SmVSb3 (Pbcm), treated as non-magnetic by r2SCAN -> ΔEf -0.62 eV per atom